Simulation summary

Calculations on CH$_3$CH(CH$_2$)NCHCHNCH(CH$_3$)CH$_3$* → CH$_3$CH(CH$_3$)NCHCHNC(CH$_2$)CH$_3$* + H* on the Al-terminated NiAl(100) surface with RPBE//rev-vdW-DF2 (remark: not checked against measurements) yield a reaction energy (each species adsorbed separately) of 0.21 eV.

With HSE06 ΔSCF on r²SCAN+rVV10 geometries, we obtain for a surface N atom (bonded to 3 Ga, and to C of the adsorbate; 0.1 Å above the adsorbate-free surface's top heavy atom) beside reacted hexafluoroacetylacetone (enol) (split into C5HF6O2 (on Ga and N) and H (on N)) on clean GaN(10$\bar{1}$0) (surface coverage 1.01 nm⁻²) (remark: its lab check passed, but had no case like this; other products may be lower) a core-level N 1s binding energy (from the vacuum level of the adsorbate-free surface, calibrated to one measured line) of 402.80 eV and a core-level N 1s binding-energy shift (relative to the substrate's own line) of 1.01 eV.

Calculations on loss of PF$_3$ from adsorbed RuH$_2$(PF$_3$)$_4$, giving RuH$_2$(PF$_3$)$_3$* and PF$_3$*, on Al-terminated RuAl(100) already carrying 1.9 CH$_3$CH(CH$_2$)CH$_3$ per nm² (slab cell with a surface area of 1.61 nm²) with r²SCAN+rVV10//rev-vdW-DF2 (remark: the same calculation in rev-vdW-DF2 missed its lab check on clean surfaces' barriers; an adsorbed state may be short-lived; further bonds break past the saddle) yield an activation barrier from the adsorbed reactant of 0.84 eV.

Calculations on a ferroelectric Pca2_1 Hf$_{0.5}$Zr$_{0.5}$O$_2$(001) film sandwiched between Pt(110) electrodes under short-circuit conditions (t$_{FE}$ = 8 cation layers, ordered alloy, Pt (FCC) strained to match the FE, single domain, abrupt metal/FE interfaces, P = 0 for cubic fluorite) with r²SCAN+rVV10 (remark: the same calculation in HSE06 missed its lab check; the electrode is strained by up to 5.7%; an electrode reconstructed) yield a hole barrier (interface that the polarization points toward) of 1.31 eV.

With rev-vdW-DF2, we obtain for the band of the C-H stretch of CH3 bonded to N (the higher in wavenumber of 2 such; 2 modes per cell) at the reacting site after the step SiMe2(NMe2)2 → SiMe2(NMe2)* + NMe2* on α-Al$_2$O$_3$(0001) surface without adsorbates (1.4 nm² per periodic cell) (remark: other bonds also changed, which the equation doesn't show; the product may have lower forms) a mean length of the stretching bonds of 1.104 Å.

Calculations on H_i near the HfO$_2$/InP(001) interface with In termination (0.5 Å into the amorphous HfO2 from interface 2, the lower cation-terminated (001) face of InP against HfO2, bonded to 1 H at charge +1, bonded to 1 Hf + 1 In at charge -1) with DFT (r2SCAN) (remark: one site in one model; shallow levels aren't counted; the defect moves or rebonds away from this site) yield a stable charge across the gap of InP of 1 e.

Calculations on Al(CH$_3$)$_2$Cl* dissociation to Al(CH$_3$)$_2$* and Cl* on the Al/Co-terminated CoAl(110) surface at a preadsorbed CH$_3$ coverage of 6.6 nm⁻² (slab cell with a surface area of 0.91 nm²) with harmonic transition-state theory on RPBE//rev-vdW-DF2 (remark: the layer rearranges into a higher form than its reference, and a lower one may exist; an adsorbed state may be short-lived; the barrier may be too high, as the path starts above the reactants' lowest state; the saddle has no imaginary mode on a rigid slab; the reactant is unbound in this method, so this means little) yield a log10 of the forward rate constant in s⁻¹ (200 °C) of 3.5, a log10 of the forward rate constant in s⁻¹ (300 °C) of 5.1 and a log10 of the forward rate constant in s⁻¹ (400 °C) of 6.2.

Calculations on oxygen vacancy with 2 incorporated fluorine atoms near the interface of amorphous SiO$_2$ on amorphous InGaZnO$_4$ (a-InGaZnO$_4$ side of interface 2, d = 6.3 Å) with DFT (r2SCAN) (remark: one site in one model; an unsure charge correction; a lower structure may be missing; its depth differs with its charge; not checked against measurements) yield a binding energy (positive if bound) relative to 2 separate atoms of interstitial F 5.1 Å into the amorphous InGaZnO4 (Fermi level at the VBM of amorphous InGaZnO4) of 1.92 eV, a binding energy (positive if bound) relative to 2 separate atoms of interstitial F 5.1 Å into the amorphous InGaZnO4 (Fermi level at mid-gap of amorphous InGaZnO4) of 1.92 eV and a binding energy (positive if bound) relative to 2 separate atoms of interstitial F 5.1 Å into the amorphous InGaZnO4 (Fermi level at the CBM of amorphous InGaZnO4) of 1.92 eV.

With r²SCAN+rVV10//rev-vdW-DF2, we obtain for CH$_3$CHCHC(CH$_3$)O on Al-terminated Ni$_2$Al$_3$(10$\bar{1}$1) (remark: the same calculation in rev-vdW-DF2 missed its lab check on binding energies) a harmonic free energy of adsorption at 10 Pa (200 °C) of -1.95 eV, a harmonic free energy of adsorption at 10 Pa (300 °C) of -1.65 eV and a harmonic free energy of adsorption at 10 Pa (400 °C) of -1.35 eV.

Calculations on a Ga atom (bonded to 4 O; 3.44 Å from the defect) at interstitial H (charge -1; as H on metal; nearest metals In at 2.0 Å, In at 2.0 Å, Zn at 2.6 Å, Zn at 3.0 Å and Ga at 3.2 Å) in amorphous mixed oxide of indium, gallium and zinc in the atomic proportions 5:1:3 with HSE06 on r²SCAN geometries (remark: such values missed their lab check; a learned potential made the glass; usually not the lowest form at this charge) yield a quadrupole coupling C_Q of ⁷¹Ga of -7.9 MHz.

Calculations on N replacing one Si atom near the interface of the Si$_4$O$_5$N$_2$/Si(001) stack after H addition (located in Si, interface 1 at a distance of 2.1 Å) with hybrid DFT (HSE06) (remark: one site in one model; the defect moves or rebonds away from this site; its rebonding leaves an atom further out short of a bond; its depth differs with its charge) yield a net spin moment (charge state -1) of 1 μB and a largest Hirshfeld spin of one atom, on Si (charge state -1) of 0.20 μB.

Calculations on the reaction Ru(EtCp)2* → Ru(cyclo[C(CH2CH3)CCHCHCH])(EtCp)* + H* on Ru(10-15) precovered with 5.9 NH per nm² (slab cell with a surface area of 1.69 nm²) with rev-vdW-DF2 (remark: this method missed its lab check on clean surfaces' barriers; the layer rearranges into a higher form than its reference, and a lower one may exist; an adsorbate's ring lies on the surface, and has nearly left its metal; an adsorbed state may be short-lived; the search may have missed a lower arrangement of the layer; the barrier may be too low, as DFT didn't follow the whole path) yield an activation barrier from the adsorbed reactant of 0.30 eV.

With r²SCAN+rVV10, we obtain for the etch step (*Si)SiH3 + *Ge-H → *Si-*Ge + SiH4(g) (SiH4 leaving, with a neighbour's H; once the site has reacted with 2 H2) on H-terminated Si$_{0.5}$Ge$_{0.5}$(100)-(2×1) with one H per dimer atom (before its 2.35 Å bond breaks, the reacting Si has bonded neighbors H at 1.48, 1.49, 1.49 Å and Si at 2.35 Å, simulation cell area 1.22 nm²) (remark: not checked against measurements; one random arrangement of the alloy; the atom is taken from another neighbour than the equation's) a reaction energy (to the separated products, at the best site found) of 1.46 eV.

Calculations on the transition state of the gas-phase protolysis PtH(CH3)(cod) + H2 → PtH2(cod) + CH4 (singlet path, step 2 of 2; cod: 1,5-cyclooctadiene) with ωB97X-D3(BJ) yield a H-C distance (bond that the reaction forms) of 1.53 Å and a H-C Mayer bond order (bond that the reaction forms) of 0.38.

Calculations on a Zn atom (bonded to 4 O; 3.39 Å from the defect) at interstitial H (charge +1; as a hydroxyl; nearest metals Ga at 2.4 Å, Ga at 2.5 Å, Ga at 2.6 Å, Zn at 2.9 Å and Zn at 3.1 Å) in amorphous gallium zinc oxide with an atomic Ga:Zn ratio of 1:1 with HSE06 on r²SCAN geometries (remark: such values missed their lab check; a learned potential made the glass; includes a lasting rearrangement of the glass) yield a quadrupole coupling C_Q of ⁶⁷Zn of -23.9 MHz.

With RPBE//r²SCAN+rVV10, we obtain for the reaction Hf(C2H5)3* + F* + Zn(C2H5)2(g) → Hf(C2H5)4* + ZnF(C2H5)(g) at the added Hf atom (originally bonded to 6 F) on HfF$_4$(100) with one added HfF$_4$ unit (1.52 nm² slab cell) (remark: not checked against measurements) a reaction energy of the ligand's uptake of 2.17 eV.

Calculations on the reaction Si-H* + Mn(EtCp)2 → Si-Mn(EtCp)* + EtCpH (ligand exchange on a hydrogen-ended surface) on Si(100)-(2×1)-H with singly H-terminated dimer atoms (in-plane supercell area 1.18 nm²) with r²SCAN+rVV10 (remark: not checked against measurements; a higher saddle may lie on the way; a spin crossing wasn't calculated; its electronic state is in doubt; the path was followed in a higher electronic state; the saddle covers only a later part of the step; the saddle covers only part of the step) yield a reverse barrier (from the adsorbed products) of 1.10 eV.

With r²SCAN molecular dynamics, we obtain for one impact of a neutral 25 eV Ne atom on reconstructed bare β-Si$_3$N$_4$(0001) (θ = 0°, aim point 0.1 Å from the topmost Si, impact parameter 0.10 Å to an Si 0.6 Å below the top and 1.66 Å to an N at the top, T = 0 K, depth positive below the host's top atom, negative above) (remark: one trajectory, not a mean) a gain in potential energy (at 0.8 fs) of -0.02 eV, a gain in potential energy (at 5 fs) of 0.10 eV, a gain in potential energy (at 9.3 fs) of 1.06 eV, a gain in potential energy (at 13.5 fs) of 6.56 eV, a gain in potential energy (at 17.2 fs) of 16.62 eV and a gain in potential energy (at 25.2 fs) of 9.26 eV.

With DD-r²SCAN + one-dimensional multiphonon theory with HSE06 coupling, we obtain for an Au$_\text{Zn}$ center in zincblende ZnS (overall spin moment 1 μB when the defect charge is 0, 0 μB when it is -1) (remark: from an extrapolated curve; other routes probably dominate; such values missed their lab check badly, and real capture can be far faster) a direct multiphonon capture cross-section at 300 K (hole capture at charge -1) of 1.6e-23 cm².

With LAK on r²SCAN geometries, we obtain for a Zn atom (bonded to 4 O at 1.92 to 2.08 Å) in amorphous mixed oxide of indium, gallium and zinc in the atomic proportions 2:3:1 (pristine, quenched model 6) (remark: such values missed their lab check; a learned potential made the glass) a quadrupole coupling C_Q of ⁶⁷Zn of 21.8 MHz.

Calculations on the reaction O-H* + BCl3 + H2O → O-BCl2* + HCl + H2O (first ligand exchange) on α-cristobalite SiO$_2$(101) at a hydroxyl coverage of 4.9 nm⁻² (one OH per silanol Si) (A$_{cell}$ = 1.63 nm²) with rev-vdW-DF2//r²SCAN+rVV10 (remark: not checked against measurements) yield a co-adsorption energy of both molecules before reaction (negative if bound) of -1.42 eV, a reaction energy (from the separated reactants to the separated products) of -0.59 eV, a reaction energy (from the separated reactants to the separated products, at the best site found) of -0.63 eV, a reaction energy (from the separated reactants to the adsorbed products, before desorption) of -1.29 eV and a desorption energy of both gaseous products of 0.70 eV.

With DD-PBE0 on HSE06 geometries, we obtain for Ag on Hf's site in HfZrO4 (space group Pc) (polar orthorhombic phase, Hf and Zr in alternate (001) planes, charge 0, spin 1/2, about C1 symmetry, nucleus: Zr with 7 O at 2.09 to 2.26 Å, 2.09 Å from the atom with the most spin) (remark: hardly checked against measurements for such a metal; the isotropic part is numerically unsure by about 3 MHz; the isotropic part lacks core polarization) an isotropic ⁹¹Zr hyperfine coupling a of 8.55 MHz.

With PBEsol on HSE06 geometries, we obtain for a H$_\text{i}$ center in diamond-cubic Ge (at the measured lattice, charge 0, spin 1/2, about D3d symmetry, nucleus: Ge with 4 Ge at 2.44 to 2.45 Å, 7.66 Å from the atom with the most spin, mean of 6 alike) (remark: this charge is never the stable one; probably depends on the cell's size) a net spin on the atom (in its Voronoi cell) of 0.006 electrons.

Calculations on gaseous InF3(OMe2) (name: (dimethyl ether)trifluoroindium) with binary-encounter-Bethe (BEB) theory on G0W0 levels//ωB97X-D3(BJ) (remark: not checked against measurements) yield a total electron-impact ionization cross section at 200 eV of 13.1 Å², a total electron-impact ionization cross section at 500 eV of 8.42 Å² and a total electron-impact ionization cross section at 1000 eV of 5.32 Å².